DFT results

Na2HgSe2 [I4/mmm] by r2SCAN+rVV10 => elongation ratio of the Wulff shape 1, flatness of the equilibrium crystal shape 1.21, fractional area of the dominant set of symmetry-equivalent faces on the Wulff polyhedron 61 %, area-averaged γ of the equilibrium crystal shape (ECS) 0.23 J/m^2, E_form (5 nm NP) -0.786 eV per atom
Sb8Se3S9 [P-1], Mg_{i} center by the study of a defect (r2SCAN+rVV10, against HSE06's band edges) => defect formation energy E_f (E_F at midgap, most favorable chemical potentials) 1.12 eV, midgap interstitial formation energy E_form relative to the elemental phase -1.75 eV
ThMo2Ge2C [P4/mbm] by r2SCAN+rVV10 => calculated density 9.69 g cm⁻³, energy relative to the most stable decomposition products -45 meV atom⁻¹, cohesive energy 6.17 eV per atom, N(E_F) 0.38 per eV per atom
Sr2Mn2O5 [Pbam] by r2SCAN+U+rVV10 => shear modulus G 84 GPa, Young's modulus of elasticity 206 GPa